Task: estimate the DFT (PBEsol) result for Fe3PtN (space group Pm-3m).
Answer: mean spin polarization of the phonon-limited electrical conductivity 54 %, maximum spin polarization of the phonon-limited current over all directions 54 %, magnitude of the mean phonon-limited current spin polarization 54 % and e-ph-limited resistivity at 300 K, minimised over current direction 23.37 micro-ohm cm